Calculated properties

With r2SCAN+rVV10 with HSE06 band edges, we obtain for P6₃/mmc C (0001) on a Fm3̄m MgO (100) substrate, coincidence cell 2 (remark: this method failed a lab check: a barrier's change between two metals on one substrate) an n-type Schottky barrier of 4.74 eV and a p-type Schottky barrier of 1.95 eV.